Relaxed structures from a DFT study of interstitial Mg at the perfect 60° dislocation in Si (Fd-3m)

They can include metastable forms and reference structures, such as a clean host or a free molecule. Learned potentials proposed many of the starting structures, and made any amorphous part.

The defect in the dipole's cell (MgSi576, charge +1, net moment 1 μB), relaxed in r2SCAN:
577
Lattice="18.2425 -18.9558 -1.0481 21.6862 18.9558 0.6063 0 0 15.3992" pbc="T T T"
Si 23.825 -0.398 -0.18
Si 25.953 0.479 -0.223
Si 17.625 -2.762 -0.06
Si 19.824 -16.201 0.007
Si 22.109 -15.402 0.021
Si 15.476 -3.598 0.007
Si 22.106 -3.558 -0.03
Si 24.316 -2.734 -0.01
Si 15.483 -15.431 0.066
Si 15.637 -13.08 0.133
Si 22.274 -13.034 0.071
Si 24.547 -12.271 0.112
Si 17.844 -12.249 0.087
Si 17.89 -9.89 0.106
Si 24.593 -9.876 0.109
Si 20.101 -9.085 0.082
Si 13.499 -6.832 0.144
Si 20.048 -6.721 0.052
Si 26.841 -6.651 0.125
Si 15.64 -5.95 0.086
Si 22.26 -5.924 0.051
Si 29.098 -3.31 0.143
Si 11.299 -3.179 0.142
Si 13.541 -9.15 0.173
Si 26.849 -9.078 0.17
Si 29.093 -5.764 0.193
Si 11.341 -9.88 0.34
Si 31.534 -2.646 0.348
Si 10.892 -0.931 0.331
Si 32.223 -0.345 0.428
Si 9.129 -6.142 0.48
Si 38.798 -0.426 0.509
Si 34.497 0.401 0.52
Si 6.914 -6.783 0.602
Si 9.144 -3.857 0.587
Si 34.948 2.735 0.726
Si 4.991 -2.747 0.754
Si 30.799 3.842 0.885
Si 33.027 6.77 0.876
Si 5.435 -0.412 0.967
Si 7.71 0.309 1.038
Si 1.148 0.412 0.971
Si 30.812 6.129 0.995
Si 29.03 0.927 1.092
Si 8.4 2.618 1.133
Si 28.598 9.868 1.136
Si 28.64 3.172 1.324
Si 10.841 3.288 1.342
Si 10.84 5.741 1.297
Si 26.436 6.819 1.326
Si 13.087 9.057 1.316
Si 26.399 9.138 1.302
Si 24.303 13.066 1.346
Si 17.675 5.912 1.431
Si 24.292 5.943 1.387
Si 13.093 6.631 1.36
Si 19.886 6.709 1.427
Si 19.837 9.072 1.399
Si 15.343 9.86 1.375
Si 22.047 9.878 1.372
Si 22.097 12.237 1.393
Si 15.391 12.255 1.373
Si 17.665 13.018 1.414
Si 24.459 15.418 1.416
Si 15.62 2.724 1.495
Si 22.303 2.751 1.536
Si 17.827 3.547 1.512
Si 24.449 3.592 1.46
Si 17.833 15.386 1.462
Si 20.119 16.187 1.475
Si 13.974 -0.458 1.674
Si 20.534 -0.414 1.727
Si 27.168 -0.296 1.739
Si 16.112 0.388 1.663
Si 22.71 0.409 1.731
Si 18.761 -15.397 1.944
Si 18.752 -3.569 1.881
Si 14.375 -2.808 1.926
Si 20.936 -2.761 1.87
Si 16.526 -16.236 1.967
Si 18.931 -13.037 2.001
Si 21.17 -12.237 1.996
Si 21.22 -9.869 2.006
Si 16.795 -9.098 2.036
Si 23.458 -9.08 2.024
Si 16.736 -6.745 2.012
Si 23.419 -6.699 1.988
Si 18.92 -5.929 1.968
Si 25.657 -5.887 2.029
Si 12.363 -3.908 2.046
Si 25.538 -3.499 1.952
Si 27.792 -2.615 2.01
Si 14.578 -12.261 2.066
Si 14.611 -9.924 2.094
Si 27.972 -9.926 2.113
Si 30.231 -6.63 2.138
Si 12.435 -6.19 2.122
Si 32.518 -5.887 2.248
Si 10.237 -9.163 2.303
Si 32.642 -3.5 2.275
Si 34.989 -2.761 2.349
Si 31.195 0.73 2.256
Si 10.23 -6.862 2.366
Si 35.512 -0.433 2.43
Si 5.866 -5.963 2.55
Si 8.126 -2.951 2.546
Si 37.778 0.383 2.453
Si 5.939 -3.637 2.647
Si 33.962 3.615 2.671
Si 10.846 -0.898 2.776
Si 31.749 2.958 2.769
Si 34.056 5.946 2.773
Si 2.191 -0.4 2.897
Si 4.479 0.404 2.936
Si 8.568 -0.669 2.959
Si 4.953 2.741 2.994
Si 29.716 6.83 2.969
Si 29.698 9.133 3.033
Si 7.299 3.463 3.06
Si 7.418 5.854 3.094
Si 27.549 6.055 3.232
Si 9.707 6.595 3.199
Si 11.962 9.894 3.224
Si 25.309 9.936 3.221
Si 12.148 2.623 3.322
Si 27.634 3.729 3.349
Si 14.285 5.875 3.306
Si 16.519 6.691 3.344
Si 23.187 6.731 3.312
Si 16.482 9.07 3.308
Si 23.136 9.084 3.291
Si 18.721 9.858 3.324
Si 18.775 12.226 3.334
Si 25.346 12.262 3.257
Si 21.015 13.027 3.329
Si 25.546 2.805 3.403
Si 14.394 3.493 3.384
Si 21.169 3.56 3.441
Si 21.004 5.918 3.359
Si 21.191 15.387 3.388
Si 23.435 16.219 3.37
Si 12.689 0.305 3.502
Si 18.987 2.748 3.459
Si 17.219 -0.425 3.63
Si 19.381 0.401 3.622
Si 23.901 -0.4 3.681
Si 26.063 0.494 3.675
Si 22.1 -3.558 3.817
Si 17.632 -2.767 3.796
Si 24.315 -2.743 3.842
Mg 29.235 -0.454 3.811
Si 19.823 -16.198 3.858
Si 15.484 -15.419 3.901
Si 22.104 -15.396 3.87
Si 22.27 -13.031 3.92
Si 17.847 -12.246 3.935
Si 20.102 -9.084 3.93
Si 20.048 -6.72 3.898
Si 15.639 -5.957 3.942
Si 22.261 -5.924 3.899
Si 15.486 -3.603 3.852
Si 11.221 -2.999 3.856
Si 15.638 -13.068 3.972
Si 24.543 -12.271 3.959
Si 17.89 -9.888 3.954
Si 24.589 -9.879 3.958
Si 26.845 -9.088 4.019
Si 13.511 -6.872 4.049
Si 26.829 -6.668 3.977
Si 29.072 -3.358 3.995
Si 13.544 -9.183 4.053
Si 29.089 -5.823 4.052
Si 11.338 -9.903 4.196
Si 31.519 -2.641 4.188
Si 32.144 -0.297 4.207
Si 9.137 -6.097 4.318
Si 34.478 0.433 4.339
Si 6.923 -6.756 4.443
Si 9.136 -3.798 4.411
Si 38.809 -0.434 4.365
Si 5.016 -2.748 4.621
Si 34.945 2.755 4.564
Si 33.017 6.745 4.735
Si 1.136 0.417 4.816
Si 30.795 3.797 4.773
Si 5.536 -0.424 4.858
Si 30.8 6.096 4.859
Si 7.88 0.288 4.976
Si 8.433 2.625 4.994
Si 28.6 9.892 4.981
Si 26.423 6.858 5.124
Si 26.395 9.17 5.123
Si 10.856 3.296 5.201
Si 10.847 5.746 5.152
Si 24.293 5.947 5.232
Si 13.097 6.632 5.212
Si 13.09 9.057 5.169
Si 15.344 9.857 5.226
Si 22.048 9.878 5.224
Si 15.396 12.25 5.225
Si 22.099 12.238 5.245
Si 24.309 13.063 5.207
Si 15.609 2.724 5.342
Si 28.708 2.99 5.299
Si 24.436 3.591 5.318
Si 17.671 5.908 5.283
Si 19.884 6.707 5.281
Si 19.836 9.071 5.25
Si 17.668 13.013 5.263
Si 17.837 15.378 5.312
Si 24.474 15.418 5.28
Si 20.119 16.182 5.323
Si 22.292 2.754 5.379
Si 17.823 3.541 5.364
Si 13.842 -0.503 5.497
Si 16.008 0.376 5.498
Si 20.542 -0.417 5.558
Si 22.703 0.412 5.551
Si 18.756 -3.574 5.734
Si 20.938 -2.763 5.722
Si 27.197 -0.332 5.71
Si 16.512 -16.233 5.812
Si 18.754 -15.402 5.794
Si 21.166 -12.242 5.848
Si 23.411 -6.709 5.839
Si 18.928 -5.932 5.819
Si 12.291 -3.738 5.809
Si 25.522 -3.52 5.8
Si 14.377 -2.812 5.764
Si 18.926 -13.041 5.852
Si 14.595 -12.276 5.922
Si 21.215 -9.874 5.857
Si 16.8 -9.096 5.887
Si 23.454 -9.089 5.875
Si 16.744 -6.742 5.863
Si 12.387 -6.063 5.938
Si 25.647 -5.901 5.882
Si 27.773 -2.661 5.879
Si 14.628 -9.95 5.955
Si 27.974 -9.922 5.964
Si 30.237 -6.634 6.003
Si 10.24 -9.144 6.144
Si 32.52 -5.874 6.089
Si 32.644 -3.48 6.133
Si 10.221 -6.841 6.205
Si 34.994 -2.758 6.191
Si 31.379 0.657 6.215
Si 35.487 -0.426 6.264
Si 37.767 0.383 6.29
Si 5.883 -5.958 6.406
Si 8.187 -2.951 6.42
Si 29.079 0.896 6.402
Si 5.983 -3.628 6.512
Si 34.004 3.624 6.534
Si 31.812 2.944 6.629
Si 34.073 5.951 6.629
Si 2.17 -0.395 6.728
Si 4.439 0.416 6.746
Si 4.952 2.747 6.835
Si 29.707 6.854 6.812
Si 8.77 -0.726 6.916
Si 7.299 3.478 6.901
Si 7.417 5.864 6.939
Si 29.701 9.153 6.874
Si 27.504 6.174 7.048
Si 9.707 6.601 7.048
Si 27.568 3.889 7.12
Si 23.142 9.086 7.141
Si 11.966 9.893 7.078
Si 25.326 9.912 7.081
Si 25.363 12.249 7.112
Si 12.151 2.592 7.181
Si 25.549 2.808 7.246
Si 14.391 3.482 7.238
Si 14.282 5.867 7.159
Si 21.012 5.916 7.21
Si 16.515 6.686 7.195
Si 23.195 6.732 7.163
Si 16.48 9.066 7.159
Si 18.718 9.856 7.174
Si 18.772 12.223 7.186
Si 21.011 13.025 7.179
Si 21.184 15.385 7.237
Si 23.42 16.223 7.213
Si 18.991 2.747 7.309
Si 21.174 3.556 7.296
Si 17.216 -0.42 7.446
Si 12.753 0.278 7.426
Si 23.803 -0.41 7.519
Si 19.391 0.4 7.454
Si 25.93 0.463 7.542
Si 17.624 -2.762 7.64
Si 19.825 -16.201 7.709
Si 22.11 -15.403 7.721
Si 15.475 -3.598 7.707
Si 22.098 -3.564 7.668
Si 24.307 -2.744 7.692
Si 15.485 -15.431 7.764
Si 15.637 -13.081 7.833
Si 22.274 -13.034 7.771
Si 17.843 -12.25 7.787
Si 24.547 -12.272 7.812
Si 17.889 -9.891 7.806
Si 24.592 -9.878 7.81
Si 20.1 -9.087 7.782
Si 13.499 -6.832 7.844
Si 20.045 -6.724 7.751
Si 26.841 -6.654 7.827
Si 15.64 -5.95 7.786
Si 22.256 -5.929 7.752
Si 11.299 -3.179 7.842
Si 13.541 -9.15 7.873
Si 26.849 -9.08 7.87
Si 29.095 -5.77 7.893
Si 29.098 -3.317 7.853
Si 11.341 -9.879 8.04
Si 10.892 -0.93 8.03
Si 31.536 -2.637 8.056
Si 32.232 -0.331 8.141
Si 9.129 -6.142 8.18
Si 38.804 -0.428 8.216
Si 34.507 0.4 8.215
Si 6.914 -6.782 8.302
Si 9.145 -3.857 8.286
Si 34.951 2.734 8.427
Si 4.991 -2.747 8.454
Si 30.797 3.845 8.592
Si 33.027 6.772 8.577
Si 5.434 -0.412 8.668
Si 7.709 0.309 8.738
Si 1.151 0.412 8.674
Si 30.812 6.131 8.695
Si 8.399 2.618 8.833
Si 28.597 9.868 8.837
Si 29.051 0.907 8.868
Si 28.642 3.16 9.018
Si 10.841 3.287 9.042
Si 10.84 5.74 8.998
Si 26.436 6.819 9.025
Si 13.089 9.052 9.021
Si 26.398 9.137 9
Si 24.303 13.067 9.046
Si 17.675 5.912 9.131
Si 24.292 5.941 9.088
Si 13.094 6.628 9.063
Si 19.886 6.71 9.127
Si 19.837 9.073 9.098
Si 15.343 9.86 9.073
Si 22.047 9.879 9.071
Si 22.097 12.238 9.092
Si 15.393 12.256 9.073
Si 17.667 13.017 9.112
Si 24.458 15.418 9.116
Si 15.621 2.724 9.195
Si 22.302 2.748 9.236
Si 17.828 3.547 9.213
Si 24.449 3.589 9.17
Si 17.835 15.385 9.165
Si 20.121 16.186 9.174
Si 13.975 -0.458 9.375
Si 20.53 -0.416 9.427
Si 16.113 0.388 9.364
Si 22.705 0.406 9.437
Si 27.186 -0.303 9.456
Si 18.759 -15.399 9.644
Si 18.752 -3.57 9.581
Si 25.537 -3.504 9.648
Si 14.376 -2.808 9.627
Si 20.936 -2.763 9.571
Si 16.522 -16.238 9.668
Si 18.929 -13.039 9.701
Si 21.168 -12.239 9.696
Si 21.218 -9.872 9.706
Si 16.795 -9.098 9.736
Si 23.456 -9.083 9.724
Si 16.736 -6.745 9.712
Si 23.416 -6.704 9.688
Si 18.92 -5.93 9.668
Si 25.651 -5.889 9.727
Si 12.364 -3.907 9.746
Si 27.779 -2.618 9.708
Si 14.578 -12.261 9.766
Si 14.612 -9.924 9.794
Si 27.973 -9.925 9.814
Si 30.231 -6.625 9.843
Si 12.436 -6.189 9.822
Si 32.519 -5.884 9.945
Si 10.238 -9.162 10.003
Si 32.642 -3.499 9.985
Si 34.988 -2.764 10.048
Si 31.18 0.713 9.965
Si 10.231 -6.862 10.065
Si 35.501 -0.434 10.137
Si 8.126 -2.952 10.246
Si 37.771 0.381 10.154
Si 5.866 -5.964 10.25
Si 5.939 -3.637 10.347
Si 33.96 3.616 10.369
Si 10.846 -0.898 10.475
Si 31.756 2.939 10.457
Si 34.058 5.946 10.472
Si 2.191 -0.4 10.6
Si 4.479 0.404 10.637
Si 8.568 -0.67 10.658
Si 4.953 2.741 10.694
Si 29.718 6.829 10.67
Si 29.7 9.132 10.732
Si 7.299 3.463 10.76
Si 7.419 5.854 10.794
Si 27.551 6.053 10.928
Si 9.707 6.596 10.899
Si 11.962 9.897 10.924
Si 25.31 9.934 10.921
Si 12.149 2.623 11.022
Si 27.638 3.729 11.046
Si 14.286 5.874 11.008
Si 16.519 6.691 11.043
Si 23.187 6.734 11.01
Si 16.482 9.071 11.008
Si 23.136 9.087 10.989
Si 18.721 9.858 11.024
Si 18.775 12.226 11.035
Si 25.346 12.26 10.956
Si 21.015 13.028 11.029
Si 25.553 2.8 11.106
Si 14.395 3.492 11.085
Si 21.172 3.56 11.143
Si 21.005 5.919 11.058
Si 21.191 15.388 11.089
Si 23.435 16.218 11.071
Si 12.69 0.305 11.203
Si 18.99 2.748 11.16
Si 17.221 -0.424 11.331
Si 19.384 0.401 11.325
Si 23.919 -0.395 11.379
Si 26.082 0.49 11.378
Si 22.105 -3.557 11.517
Si 17.635 -2.767 11.497
Si 24.32 -2.742 11.542
Si 19.821 -16.198 11.559
Si 15.469 -15.431 11.6
Si 22.104 -15.396 11.57
Si 22.271 -13.03 11.62
Si 17.842 -12.251 11.634
Si 20.1 -9.086 11.63
Si 20.048 -6.721 11.598
Si 15.64 -5.957 11.642
Si 22.261 -5.924 11.599
Si 15.488 -3.602 11.552
Si 11.221 -2.999 11.556
Si 15.632 -13.077 11.671
Si 24.544 -12.268 11.659
Si 17.888 -9.891 11.654
Si 24.591 -9.876 11.657
Si 26.847 -9.079 11.718
Si 13.512 -6.872 11.749
Si 26.837 -6.654 11.674
Si 29.088 -5.768 11.736
Si 29.081 -3.317 11.688
Si 13.545 -9.182 11.752
Si 11.339 -9.903 11.895
Si 31.505 -2.644 11.89
Si 32.069 -0.311 11.904
Si 9.138 -6.097 12.018
Si 34.408 0.409 12.025
Si 6.925 -6.757 12.143
Si 9.136 -3.798 12.111
Si 38.802 -0.432 12.068
Si 5.016 -2.749 12.321
Si 34.927 2.734 12.259
Si 33.018 6.745 12.434
Si 1.131 0.417 12.518
Si 30.803 3.786 12.463
Si 5.537 -0.424 12.558
Si 30.804 6.085 12.557
Si 7.881 0.288 12.676
Si 8.433 2.625 12.694
Si 28.602 9.891 12.681
Si 26.426 6.857 12.822
Si 26.397 9.168 12.822
Si 10.856 3.296 12.9
Si 10.847 5.746 12.851
Si 24.294 5.954 12.928
Si 13.097 6.634 12.912
Si 13.089 9.059 12.869
Si 15.344 9.858 12.925
Si 22.048 9.879 12.923
Si 22.099 12.238 12.945
Si 15.394 12.25 12.925
Si 24.309 13.062 12.907
Si 15.61 2.724 13.043
Si 28.711 2.992 12.995
Si 24.442 3.603 13.013
Si 17.672 5.909 12.982
Si 19.885 6.707 12.98
Si 19.836 9.072 12.95
Si 17.667 13.014 12.963
Si 17.836 15.379 13.013
Si 24.474 15.416 12.98
Si 20.117 16.183 13.024
Si 22.3 2.756 13.079
Si 17.824 3.541 13.063
Si 13.843 -0.503 13.197
Si 16.009 0.376 13.198
Si 22.716 0.414 13.25
Si 20.552 -0.414 13.259
Si 18.76 -3.572 13.435
Si 20.943 -2.761 13.422
Si 27.237 -0.328 13.363
Si 16.506 -16.233 13.511
Si 18.75 -15.402 13.494
Si 21.165 -12.242 13.548
Si 23.413 -6.707 13.538
Si 18.929 -5.93 13.519
Si 12.291 -3.738 13.509
Si 25.536 -3.512 13.501
Si 14.378 -2.811 13.464
Si 18.925 -13.042 13.551
Si 14.596 -12.275 13.621
Si 21.215 -9.873 13.557
Si 16.801 -9.095 13.587
Si 23.454 -9.087 13.574
Si 16.746 -6.741 13.563
Si 12.387 -6.063 13.637
Si 25.648 -5.894 13.579
Si 27.78 -2.643 13.563
Si 14.63 -9.949 13.654
Si 27.973 -9.919 13.663
Si 30.229 -6.615 13.689
Si 10.242 -9.144 13.843
Si 32.517 -5.875 13.791
Si 32.642 -3.485 13.82
Si 10.222 -6.842 13.905
Si 34.986 -2.758 13.891
Si 31.368 0.658 13.915
Si 35.457 -0.421 13.951
Si 37.747 0.386 13.989
Si 29.085 0.885 14.043
Si 5.883 -5.959 14.105
Si 8.187 -2.951 14.12
Si 5.984 -3.629 14.211
Si 34.003 3.625 14.23
Si 31.817 2.937 14.325
Si 34.075 5.951 14.327
Si 2.17 -0.396 14.427
Si 4.439 0.416 14.445
Si 4.952 2.747 14.535
Si 29.711 6.85 14.508
Si 8.77 -0.727 14.616
Si 7.299 3.479 14.6
Si 7.418 5.865 14.638
Si 29.704 9.15 14.573
Si 27.506 6.177 14.749
Si 9.707 6.603 14.747
Si 27.575 3.894 14.813
Si 23.142 9.087 14.84
Si 11.961 9.904 14.773
Si 25.327 9.91 14.78
Si 25.364 12.247 14.812
Si 12.151 2.592 14.881
Si 25.552 2.818 14.935
Si 14.391 3.483 14.937
Si 14.282 5.868 14.858
Si 21.013 5.917 14.909
Si 16.515 6.686 14.894
Si 23.196 6.735 14.861
Si 16.48 9.066 14.859
Si 18.717 9.856 14.874
Si 18.771 12.224 14.886
Si 21.01 13.025 14.879
Si 21.182 15.385 14.937
Si 23.419 16.223 14.912
Si 18.993 2.748 15.009
Si 21.177 3.557 14.994
Si 17.219 -0.42 15.146
Si 12.752 0.278 15.125
Si 19.395 0.401 15.153
